Calculated properties

Q: What does scalar-relativistic r²SCAN give for the beryllium–magnesium neutral-atom pair in isolation (unrestricted formalism, lowest electronic state obtained)?
A: The spin-squared expectation value ⟨S²⟩ at 0.25 Å is 2.05, the spin-squared expectation value ⟨S²⟩ at 0.3 Å is 2.55, the spin-squared expectation value ⟨S²⟩ at 0.35 Å is 2.01, the spin-squared expectation value ⟨S²⟩ at 0.4 Å is 2.01, the spin-squared expectation value ⟨S²⟩ at 0.45 Å is 2.01 and the spin-squared expectation value ⟨S²⟩ at 0.5 Å is 2.01.

Task: estimate the DFT (PBEsol) result for F on O's site in a stack of orthorhombic Hf0.5Zr0.5O2 between W(001) electrodes with 6.0 more O per nm² (1.9 Å from the outermost electrode layer at interface 2, site with 1 Hf + 2 W nearest neighbours, areal density 7.5×10¹³ cm⁻²) (remark: one site in one model).
Answer: Bader charge transfer from defect to electrode, in electrons gained by the electrode 0.46 and Bader charge of the F atom -0.79 e

Task: estimate the ωB97M-V//ωB97X-D3(BJ) result for the gas-phase dissociation RhCp(PH3)⁺ → Rh(PH3) + Cp⁺ (remark: not checked against measurements).
Answer: dissociation energy at 0 K 4.99 eV

Q: What does DD-RSH-CAM give for Co replacing Zr in monoclinic zirconia (P21/c, monoclinic) (remark: less sure for a partly filled d or f shell; this method missed its lab check)?
A: The (0/2+) defect level above the top of the valence band is 1.47 eV, the (0/2+) defect level below the bottom of the conduction band is 4.82 eV, the (−/0) defect level above the top of the valence band is 1.83 eV, the (−/0) defect level below the bottom of the conduction band is 4.46 eV, the (2−/−) defect level above the top of the valence band is 2.68 eV and the (2−/−) defect level below the bottom of the conduction band is 3.61 eV.

Q: What does ωB97M-V//ωB97X-D3(BJ) give for gaseous CoMe(CO) (name: carbonyl(methyl)cobalt) (remark: not checked against measurements)?
A: The vertical ionization energy is 8.37 eV and the first adiabatic ionization energy is 7.73 eV.

Q: What does DD-PBE0 give for interstitial O in amorphous In-Ga-Zn-O with an In:Ga:Zn atomic ratio of 3:2:1 (at a site where it rests at charge 0 as a peroxide ion, with O bonded to In at 2.13 Å, and O bonded to In at 2.26 Å, In at 2.36 Å, In at 2.37 Å) (remark: a learned potential made the glass; not checked against measurements, and a related check on crystals missed; a single hole may be bound too weakly; one site in one model)?
A: The effective correlation energy U is -1.60 eV.

Task: estimate the r²SCAN+rVV10 result for the etch step *RhF3 + *F → RhF4(g) (the Rh is an adatom, and takes F from the terrace) on Rh(111) at a terrace loading of 4.0 F/nm² (lateral cell area of 0.99 nm²) (remark: not checked against measurements; r2SCAN+rVV10's magnetism here may be an artefact).
Answer: ΔE_rxn before desorption of the products -0.37 eV and E_rxn to the adsorbed product (lowest-energy configuration found) -0.52 eV

Q: What does DFT (r2SCAN) give for Sn replacing Zn paired with interstitial H in zincite (zinc oxide) (charge +1, Cs symmetry, local vibrational mode: the 4th highest of 4, mostly of atoms other than the defect's H, in a phonon gap)?
A: The normalized kinetic energy distribution (KED) weight in the mode for a neighboring O atom 0.97 Å away from the defect's H is 0.63, the fractional contribution of a nearby zinc atom to the kinetic energy of the mode (greater of 2 such contributions) is 0.07, the fractional contribution of a nearby zinc atom to the kinetic energy of the mode (lesser of 2 such contributions) is 0.06, the kinetic energy distribution (KED) fraction for the H atom in the defect is 0.04, the mode KE fraction on one nearby Sn is 0.03 and the mode KE fraction on one nearby O is 0.02.

Q: What does ωB97M-V/C-PCM//B3LYP-D4 give for SiF3–CH3 + HF2⁻(aq) (Si–C cleavage, low-k SiCOH cluster model) (1 M etchant, 4 more waters treated explicitly, associative channel) (remark: this method missed its lab check; the change with temperature is unreliable)?
A: The common logarithm of the transition-state theory (TST) rate per bond per second in 1 molar etchant at 80 °C is -5.5.

Task: estimate the r²SCAN with HSE06 band edges + a hydrogenic model with r²SCAN's band mass result for interstitial Mg in tetragonal zinc orthostannate (Zn2SnO4) (P4122, tetragonal) (remark: a lower state may be missing; the host's gap may be too narrow).
Answer: (0/+) defect level above the top of the valence band 3.24 eV and (0/+) defect level below the bottom of the conduction band 0.03 eV

Task: estimate the DFT (PBEsol) result for the (-312) TB in β-Ga2O3 (remark: not checked against measurements; a lower structure may exist).
Answer: work of separation 1.54 J/m2

Task: estimate the rev-vdW-DF2 result for O adatom on free-standing monolayer 2H-MoS2.
Answer: equilibrium charge state at midgap 0.00 e

Q: What does detailed balance with unit sticking on rev-vdW-DF2 give for C2H4/Mo5Si3(110) (Si-terminated) (remark: this method missed its lab check on binding energies)?
A: The log₁₀ of the desorption rate coefficient in s⁻¹ at 200 °C is 2.0, the log₁₀ of the desorption rate coefficient in s⁻¹ at 300 °C is 4.5 and the log₁₀ of the desorption rate coefficient in s⁻¹ at 400 °C is 6.3.

Task: estimate the harmonic transition-state theory on r²SCAN+rVV10//rev-vdW-DF2 result for *CHCHCHCH → *CHCHCHC + *H on C54-TiSi2(111) (Si-terminated) (remark: the same calculation in rev-vdW-DF2 missed its lab check on barriers; the surface itself rearranges).
Answer: base-10 logarithm of the per-site reverse rate constant in s⁻¹ at 300 °C and unit coverages 5.4

Task: estimate the rev-vdW-DF2 result for CH3C* → CH3* + C* on Ru(0001) (remark: this method missed its lab check; a stray imaginary mode, so a lower structure may lie near).
Answer: forward activation barrier from the adsorbed reactant 1.45 eV

Task: estimate the DFT (PBEsol) result for interstitial Sn in hexagonal lanthanum oxide (at the global minimum of its migration energy profile) (remark: a rival form or path lies close; not checked against measurements).
Answer: relaxation volume of the defect with charge +4, electron chemical potential at the VBM 32.9 Å³ and relaxation volume of the defect with charge +4, electron chemical potential at the CBM 34.3 Å³

Q: What does DFT (r2SCAN) give for an O atom (bonded to 2 In and 2 Zn; 3.63 Å from the defect) at interstitial H (charge -1; as a hydroxyl; nearest metals Zn at 2.4 Å, In at 2.6 Å, In at 2.6 Å, In at 3.0 Å and In at 3.0 Å) in amorphous In-Ga-Zn-O (In:Ga:Zn = 4:2:3) (remark: not checked against measurements; a learned potential made the glass; it may ionize in a larger cell; metals trap two of the electrons, and in HSE06 such forms are almost never as stable as charge +1; includes a lasting rearrangement of the glass; without the cell's charged background, about 0.2 eV higher per unit of positive charge; with the core hole its sign may differ)?
A: The O 1s binding energy shift in the initial-state approximation, relative to the O mean in the pristine film is 0.13 eV and the ΔE_B(O 1s, initial state) with respect to the same site in the defect-free cell is -0.05 eV.

Q: What does hybrid DFT (HSE06) give for an O vacancy occupied by a single H atom in amorphous In-Ga-Zn-O (In:Ga:Zn = 1:1:2) (average over sites) (remark: a learned potential made the glass; not checked against measurements; the RPA puts such levels lower in energy; some of its traps are shallow in r2SCAN, and may ionise in a larger cell)?
A: The (−/+) defect level below the bottom of the conduction band is -0.55 eV and the E_C − ε(+1/-1) after any downhill hop in each charge state is -0.70 eV.

Task: estimate the ωB97M-V//ωB97X-D3(BJ) result for gaseous Mo(PMe3)⁻ (sextet, anion of: (trimethylphosphine)molybdenum) (remark: the quartet is spin-contaminated, so the true gap may differ much).
Answer: electronic energy gap (quartet minus sextet) 0.39 eV

Task: estimate the rev-vdW-DF2 result for cyclo[C(C)CCHCHCHCH]_ad → CCHCHCHCHCC_ad on the (110) surface of Mo (remark: this method missed its lab check).
Answer: forward activation barrier from the adsorbed reactant 0.92 eV

Q: What does r²SCAN+rVV10//rev-vdW-DF2 give for the reaction of adsorbed cyclo[C(CH2)CHCHCHCH] with adsorbed O to adsorbed cyclo[C(CH)CHCHCHCH] and OH on Ir(211) (remark: the same calculation in rev-vdW-DF2 missed its lab check)?
A: The activation barrier from reactants adsorbed at infinite separation is 1.76 eV.

Q: What does r²SCAN on r²SCAN+rVV10 geometries give for a surface O atom (bonded to 2 H and Hf; donating an H bond to Br, donating an H bond to O; 0.1 Å below the adsorbate-free surface's top heavy atom) beside reacted HBr (split into Br (with no bond to the surface) and H (on O)) on amorphous HfO2 with 6.7 OH per nm² (coverage 0.84 per nm²) (remark: one small patch, and a learned potential made the glass; other products may be lower)?
A: The ground-state q_Bader(O) is -1.33 e and the final-state Bader charge of O, including the core-hole charge is -0.82 e.

Task: estimate the DFT (PBEsol) result for orthorhombic Ir1 Nb1 Si1 (Pnma, orthorhombic) (r2SCAN-optimized geometry with lattice parameters b < a < c).
Answer: average Fermi velocity 3.12 ×10⁵ m/s

Task: estimate the ωB97M-V//ωB97X-D3(BJ) result for gaseous TeO (name: tellurium monoxide).
Answer: Te 5p character of the orbital vacated on vertical ionization 71 %, O 2p character of the orbital vacated on vertical ionization 27 % and √⟨r²⟩ of the orbital emptied upon vertical ionization 1.6 Å

Q: What does ωB97M-V/SMD//B3LYP-D4 give for the aqueous Si(OH)3-OSi(OH)F2 + HF2⁻ reaction (Si–O cleavage, SiO2 cluster model) (1 M etchant, 3 more waters treated explicitly, associative channel) (remark: this method missed its lab check)?
A: The G(reactant complex) − G(separated reactants) at 25 °C is 0.6 kJ mol⁻¹, the first transition-state free energy referenced to the reactants at infinite separation (silicon–fluorine bond formation, 25 °C) is 21.2 kJ mol⁻¹, the Gibbs free energy of the intermediate (adduct) relative to the separated reactants at 25 °C is 6.8 kJ mol⁻¹, the free-energy change from the separated reactants to the second transition state (Si–O bond scission accompanied by hydrogen transfer) at 25 °C is 29.5 kJ mol⁻¹ and the ΔG(separated reactants → product complex) at 25 °C is -14.5 kJ mol⁻¹.

Task: estimate the DFT (r2SCAN) result for a vacant O site paired with interstitial H in sinoite (disilicon dinitride oxide) (net charge -1 e) (remark: such values missed their lab check; the frozen core may make Si's shifts 10 to 20% too large).
Answer: initial-state Si 2p core-level binding energy shift relative to the pristine crystal for an atom 1.1 Å from the defect center -1.30 eV, initial-state Si 2p core-level binding energy shift relative to the pristine crystal for an atom 1.9 Å from the defect center -1.01 eV, initial-state Si 2p core-level binding energy shift relative to the pristine crystal for an atom 3.1 Å from the defect center -0.67 eV, initial-state Si 2p core-level binding energy shift relative to the pristine crystal for an atom 3.4 Å from the defect center -0.62 eV, initial-state Si 2p core-level binding energy shift relative to the pristine crystal for an atom 3.7 Å from the defect center -0.80 eV and initial-state Si 2p ΔBE referenced to the defect-free host (1 atom, distance to defect center 3.9 Å, algebraic minimum over 2 nonequivalent sites at that distance) -0.91 eV

Q: What does DFT (r2SCAN) give for the bcc-Ta(110)/fcc-Rh(111) heterostructure (stacking from bottom to top, 9:11 coincidence cell, strain ≤ 0.3%, close-packed rows rotated by 5° from one crystal to the next) (remark: an idealized interface)?
A: The interfacial spacing for rhodium on top of tantalum is 2.21 Å and the shortest Ta–Rh bond length at the Ta(bottom)/Rh(top) interface is 2.58 Å.

Task: estimate the r²SCAN molecular dynamics result for one impact of a neutral 25 eV Ar atom on clean Si(100)-p(2×2) asymmetric-dimer surface after addition of 13.5 F/nm² (incident along the normal, aimed at a point 0.1 Å from the highest Si atom, on a line that passes 1.30 Å from F 0.8 Å above the top and 1.50 Å from F 0.6 Å above the top, slab at 0 K, depths below the host's highest atom, negative above it) (remark: one trajectory, not a mean).
Answer: projectile depth at 1.2 fs -3.75 Å, projectile depth at 7.1 fs -3.10 Å, projectile depth at 13.1 fs -2.45 Å, projectile depth at 19.6 fs -1.81 Å, projectile depth at 24.7 fs -1.46 Å and projectile depth at 36.4 fs -1.33 Å

Task: estimate the scalar-relativistic r²SCAN result for the tin–gold neutral-atom pair in isolation (lowest-energy electronic solution found, classical scattering integral over the repulsive part of the pair potential, Au impact on Sn at rest, energy as E_lab) (remark: not checked against measurements).
Answer: stopping cross section due to elastic nuclear collisions at 266 eV 718 eV Å², stopping cross section due to elastic nuclear collisions at 798 eV 1430 eV Å², stopping cross section due to elastic nuclear collisions at 2659 eV 2750 eV Å² and stopping cross section due to elastic nuclear collisions at 7978 eV 4630 eV Å²

Task: estimate the PBEsol on HSE06 geometries result for a native B interstitial in cubic boron nitride (BN) (F-43m, cubic) (charge state +2, total spin 1/2, approximate point group C3v) (remark: this charge is never the stable one).
Answer: total spin-up minus spin-down population of the B atoms 0.73 electrons and total spin-up minus spin-down population of the N atoms 0.27 electrons

Q: What does hybrid DFT (HSE06) give for N on Si's site in beta-Si3N4 (P63/m) (net spin 1 μB at charge 0 and 0 μB at charge -1, in a metastable form at charge -1) (remark: such values missed their lab check)?
A: The reorganisation energy λ for q = 0, starting at the q = -1 equilibrium geometry is 0.71 eV, the Huang–Rhys factor S for relaxation in charge state 0 from the geometry of charge state -1 is 11, the ħω_eff, charge state q = 0, along the 0/-1 configuration coordinate is 51 meV, the reorganisation energy λ for q = -1, starting at the q = 0 equilibrium geometry is 0.68 eV, the Huang–Rhys factor S for relaxation in charge state -1 from the geometry of charge state 0 is 12 and the ħω_eff, charge state q = -1, along the 0/-1 configuration coordinate is 47 meV.

Task: estimate the optB88-vdW//r²SCAN+rVV10 result for tricarbonyl(cycloheptatriene)molybdenum adsorbed on a full inhibitor layer of butanethiol (bound by BuSH → C4H9S* + ½ H2; 5.6 per nm²) on bare TiN(100) (1.78 nm² cell) (remark: not checked against measurements; its electronic state is in doubt; the reference layer relaxed to a lower form).
Answer: non-dissociative adsorption energy (negative if bound) -0.59 eV